{"formula": "Co3RuSi8", "sg": "Pmmm, No. 47", "xc": "PET-OMat-S (machine-learned potential)", "remark": "without LO-TO splitting", "highest phonon wavenumber at q = 0 (without LO–TO splitting) [cm-1]": 360}
{"formula": "C2MoSi", "sg": "P3m1, No. 156", "xc": "PBEsol", "a-axis length [Å]": 3.097, "unit cell dimension c [Å]": 10.99, "ρ [g/cc]": 5.388, "average nearest-neighbor distance [Å]": 1.926, "smallest first-neighbour distance of carbon [Å]": 1.882, "largest C–ligand distance in the first coordination shell [Å]": 2.101}